* 4H-SiC, oxygen-chlorine pair (O$_{\mathrm{i}}$–Cl$_{\mathrm{C}}$), 4H polytype, charge +3, on the C site with 4 Si at 1.88 to 1.90 Å, atom: Cl with 4 Si at 2.25 to 2.34 Å and 1 O at 2.55 Å, part of the defect: HSE06 ΔSCF on r2SCAN geometries (remark: such values missed their lab check, which had only other elements) Cl 2p XPS chemical shift vs. Cl on the C site (q = +3) -0.04 eV
* the gas-phase dissociation NbF5(OMe2) → NbF4(OMe2) + F: r2SCAN-D4//ωB97X-D3(BJ) (remark: not checked against measurements) dissociation energy at 0 K 5.68 eV
* (CH3)3CNH2 adsorbed on Mo(110) precovered with 10.7 F per nm², 1.12 nm² cell: RPBE//rev-vdW-DF2 (remark: the same calculation in rev-vdW-DF2 missed its lab check on clean surfaces; the layer rearranges into a higher form than its reference, and a lower one may exist; the layer has a lower arrangement that the search missed) adsorption energy ΔE$_{ads}$ (exothermic negative) -0.59 eV, ΔΔE_ads vs. clean surface (positive = weaker binding) -0.23 eV
* antipolar orthorhombic (Pbca) Hf$_{0.5}$Zr$_{0.5}$O$_2$ doped with 6.25 cat.% Sn, on a (001) polar-phase template at 0% epitaxial strain, in its own energetically favored orientation, one Hf$_{15}$Zr$_{15}$Sn$_2$O$_{64}$ quasirandom configuration: r2SCAN+rVV10 (remark: not checked against measurements) smallest pseudocubic lattice constant 5.013 Å, intermediate axis length of the pseudocubic unit cell 5.036 Å, longest pseudocubic lattice constant 5.255 Å
* a-GaZnO (Ga:Zn = 5:1), Ga atom (bonded to 4 O and 1 H; to 4 O without the defect; 1.87 Å from the defect) at interstitial H (charge -1; as H on metal; nearest metals Ga at 1.7 Å, Ga at 1.9 Å, Ga at 2.7 Å, Ga at 3.3 Å and Ga at 3.4 Å): DFT-r2SCAN (remark: not checked against measurements; a learned potential made the glass; usually not the lowest form at this charge; without the cell's charged background, about 0.2 eV higher per unit of positive charge; with the core hole its sign may differ) Ga 1s binding energy shift in the initial-state approximation, relative to the Ga mean in the pristine film -0.04 eV, initial-state chemical shift of the Ga 1s XPS binding energy from the same atom's defect-free value -0.09 eV
* Ga$_2$O$_3$ with an amorphous structure, O atom (of a hydroxyl; neighbours Ga at 1.98 Å (which has 5 O), Ga at 2.01 Å (5 O); H at 0.970 Å; 0.97 Å from the defect) at interstitial H (charge -1; as a hydroxyl; nearest metals Ga at 2.4 Å, Ga at 2.5 Å, Ga at 2.8 Å, Ga at 3.0 Å and Ga at 3.0 Å): LAK ΔSCF on r2SCAN geometries (remark: a learned potential made the glass; metals trap two of the electrons; includes a lasting rearrangement of the glass; without the cell's charged background, about 0.2 eV higher per unit of positive charge) O 1s binding energy relative to the average for oxygen in the defect-free film 0.62 eV
* aqueous-phase reaction of HF plus H$_3$PO$_4$ with the low-k SiCOH model cluster Si(CH$_3$)$_2$(OH)–OSi(OH)$_3$ that breaks the Si–O bond, associative reaction path, 1 M etchant as a preformed complex, 3 added explicit waters: ωB97M-V/SMD//B3LYP-D4 (remark: this method missed its lab check) gas-phase electronic energy component of the Gibbs free energy of activation at 25 °C -40.5 kJ mol⁻¹, contribution of implicit solvation to the free energy of activation at 25 °C 49.2 kJ mol⁻¹, zero-point vibrational energy (ZPVE) contribution to the Gibbs energy of activation at 25 °C 12.7 kJ mol⁻¹, ΔH‡_thermal (25 °C, excl. ZPE) -3.9 kJ mol⁻¹, entropic barrier −TΔS‡ at 25 °C 65.2 kJ mol⁻¹
* SiO$_2$ (amorphous, 4.1 surface OH per nm²), Hf atom (in C12H28HfO4; bonded to 4 O, and to O of the surface) of reacted Hf(OiPr)4 (split into C9H21HfO3 (on O) and C3H7O (on Si)), surface coverage 0.34 nm⁻²: PBEsol ΔSCF on r2SCAN+rVV10 geometries (remark: its lab check passed, but had no case like this; one small patch, and a learned potential made the glass; the surface is metastable, as it has a lower form; its calibration, in a metal, may not carry over; other products may be lower; less sure for a transition metal in a compound) Hf 4f7/2 BE (vs. E$_{vac}$ of the adsorbate-free surface, one-point calibration to experiment) 20.94 eV
* amorphous In-Zn oxide (In:Zn = 5:1), In atom (bonded to 5 O; 2.98 Å from the defect) at interstitial H (charge +1; as a hydroxyl; nearest metals In at 2.6 Å, In at 2.7 Å, In at 2.8 Å, In at 2.9 Å and In at 3.0 Å): LAK on r2SCAN geometries (remark: such values missed their lab check, which had only other elements; a learned potential made the glass) C_Q (e²qQ/h) of ¹¹⁵In -248 MHz
* ZrF$_4$($\bar{1}$11) in the β phase, reaction Zr* + 4 F* + H2(g) → Zr vacancy + ZrHF3(g) + HF(g) at a top Zr atom (originally bonded to 6 F), cell area 1.80 nm²: rev-vdW-DF2//r2SCAN+rVV10 (remark: r2SCAN+rVV10 missed its lab check on which materials etch) overall reaction energy per removed atom 4.23 eV
* the second transition state in the aqueous cleavage of the Si-O bond of SiF3-OSn(OH)3 (a cluster model of a silicate of Sn) by OH⁻, 3 further explicit waters, etchant at 1 mol/L, associative path; at this point: 2 H transfers: B3LYP-D4/C-PCM Si–O_LG distance (LG: leaving group) 1.652 Å, imag. freq. (abs. value) 466 cm^-1
* Zr in P6$_3$/mmc, vacancy-assisted germanium migration, substitutional on the Zr site, paired with V_Zr: RPBE on r2SCAN geometries (remark: the same calculation in r2SCAN missed its lab check on differences between solutes) intrinsic diffusion activation energy (equilibrium vacancies) 2.83 eV, activation energy of diffusion at a fixed vacancy concentration 0.78 eV
* a-InGaZnO (In:Ga:Zn = 4:1:1), In atom (bonded to 5 O at 2.06 to 2.31 Å) (the higher in coupling of 2 such), undefected host, quenched structure no. 5: DFT-r2SCAN (remark: such values missed their lab check, which had only other elements; a learned potential made the glass) C_Q (e²qQ/h) of ¹¹⁵In 425 MHz, quadrupolar asymmetry parameter η$_Q$ 0.20
* a-InGaZnO (In:Ga:Zn = 2:1:3), O atom (bonded to 1 Ga and 3 Zn; 3.02 Å from the defect) at interstitial H (charge +1; as a hydroxyl; nearest metals Zn at 2.6 Å, Ga at 2.8 Å, In at 2.8 Å, In at 2.8 Å and Ga at 2.9 Å): LAK on r2SCAN geometries (remark: such values missed their lab check; a learned potential made the glass; includes a lasting rearrangement of the glass) C_Q(¹⁷O) -1.69 MHz
* GaSb:Si (F-43m, [Si] = 1.1×10²¹ cm⁻³, 6.25% of the Ga sublattice), periodically repeated neutral impurity, at the pure host's r2SCAN+rVV10 lattice constants, SOC not included: TASK on r2SCAN geometries (remark: not checked against measurements) no. of mobile electrons per dopant atom 1
* H$_3$PO$_4$-promoted Si–N hydrolysis of the silicon nitride model cluster SiF$_3$-NHSiF$_3$ in water, 3 extra explicit H2O, [etchant] = 1 M, associative pathway: r2SCAN-D4/SMD//B3LYP-D4 (remark: this method missed its lab check) G(INT4, adduct) − G(separated reactants) at 25 °C -18.7 kJ mol⁻¹, free energy of TS5 with respect to the isolated reactants, Si-O rupture plus H transfer, 25 °C 18.5 kJ mol⁻¹, Gibbs free energy of the fifth intermediate (adduct) relative to the separated reactants at 25 °C 0.0 kJ mol⁻¹, TS6 Gibbs energy vs. free reactants (Si-N bond rupture, 25 °C) 2.0 kJ mol⁻¹, free energy of the product complex with respect to the isolated reactants at 25 °C -32.7 kJ mol⁻¹
* elementary step PFO* + * → PF* + O* on Co(0001): harmonic transition-state theory on rev-vdW-DF2 (remark: this method missed its lab check on barriers) log₁₀ of the forward rate constant k$_f$ (s⁻¹) at 200 °C 5.4, log₁₀ of the forward rate constant k$_f$ (s⁻¹) at 300 °C 6.7, log₁₀ of the forward rate constant k$_f$ (s⁻¹) at 400 °C 7.6, log10 of the site-normalized backward rate constant in s⁻¹ at unit coverages, 300 °C 4.4
* bare GaAs(110), reaction Ti(NMe2)4 → Ti(NMe2)3* + NMe2* (dissociative adsorption), 1.35 nm² cell: r2SCAN+rVV10 (remark: the saddle covers only a later part of the step; the saddle may be that of another motion) zero-point energy correction to the activation energy from the adsorbed state -0.03 eV, zero-point vibrational energy (ZPVE) correction to the TS energy, relative to the separated reactants 0.03 eV
* Au(001)/P4mm-KNbO$_3$(001)/Au(001) junction in short circuit, N = 16 cation planes, terminations NbO$_2$ (bottom) and KO (top), Au electrodes, fcc, in-plane lattice set by the film, sharp interfaces, single domain, P toward the top interface: HSE06 band edges on the r2SCAN+rVV10 line-up (remark: this method missed its lab check; sensitive to the k-mesh; a band edge is near the Fermi level in r2SCAN+rVV10, so carriers may spill into the film) φ$_{Bn}$ at the interface where P points from the electrode into the film 0.38 eV, φ$_{Bn}$ at the interface where P points from the film into the electrode 1.54 eV, p-type Schottky barrier with polarisation pointing away from the interface 2.54 eV, hole Schottky barrier height with polarization pointing toward the interface 1.38 eV
* bare (10$\bar{1}$0) surface of GaN, ordered monolayer of the carboxylic acid C13H26O2 (R-COOH → RCOO* + H*, R = dodecyl, H* on a surface anion), molecular coverage 2.43 nm⁻², 2 per periodic cell: rev-vdW-DF2 n(gauche) for the tail bonds 0 per cell, average number of bonds formed with the substrate 2 per molecule, average O–Ga bond length (molecule–surface) 1.99 Å
* aqueous cleavage of the Ti-N bond of Ti(OH)3-NHTi(OH)3 (a cluster model of the oxidised surface of a nitride of Ti) by acetic acid, extra explicit waters: 3, etchant: 1 M, path: new group binds to the metal first: ωB97M-V/C-PCM//B3LYP-D4 (remark: this method missed its lab check; includes the metal's uptake of water; the metal may hold too few waters; forms with a further bridge, which can be much lower, were left out) Gibbs free energy of the reactant complex relative to the separated reactants at 25 °C -43.7 kJ mol⁻¹, first transition-state free energy referenced to the reactants at infinite separation (titanium–oxygen bond formation, 25 °C) -16.4 kJ mol⁻¹, Gibbs energy with respect to the infinitely separated reactants of the intermediate with the bond intact and a new group other than water coordinated to the metal at 25 °C -52.0 kJ mol⁻¹, free energy of the product complex with respect to the isolated reactants at 25 °C -112.1 kJ mol⁻¹
* amorphous Ta2O5 with 4.7 OH per nm², surface O atom (bonded to H and Ta, and to Ti of the adsorbate; donating an H bond to O; 1.1 Å below the adsorbate-free surface's top heavy atom) beside the adsorbed product of the step O-H* + Ti(OiPr)4 → O-Ti(OiPr)3* + iPrOH, coverage 0.79 per nm²: r2SCAN on r2SCAN+rVV10 geometries (remark: one small patch, and a learned potential made the glass; the surface is metastable, as it has a lower form; the product may have lower forms) O Bader charge (ground state) -1.32 e, final-state partial charge on O from Bader analysis, including the charge of the core hole -0.85 e
* cubic In$_2$O$_3$, iridium at the indium position (Ir$_{\mathrm{In}}$), 6-coordinate In site, mean In–O bond length 2.18 Å, spin-only moments 2 μB (charge +2) and 1 μB (charge +1): HISS (remark: such values missed their lab check) vertical optical emission energy, conduction band to defect, charge +2 before capture 1.16 eV, vertical optical ionization energy, electron to the conduction band, initial charge state +1 2.93 eV
* ZrF$_4$($\bar{1}$11) in the β phase, reaction Zr* + 4 F* + 2 HNMe2(g) → Zr vacancy + ZrF2(NMe2)2(g) + 2 HF(g) at a top Zr atom (originally bonded to 6 F), cell area 1.80 nm²: RPBE//r2SCAN+rVV10 (remark: r2SCAN+rVV10 missed its lab check on which materials etch) overall reaction energy per removed atom 3.01 eV